orthorhombic KNO2 in Imm2, No. 44 by r²SCAN (remark: without LO-TO splitting) -> top zone-centre optical mode 1355 cm-1
monoclinic SnPtO4 in P2/m, No. 10 by GGA-PBEsol (remark: without LO-TO splitting) -> top zone-centre optical mode 754 cm-1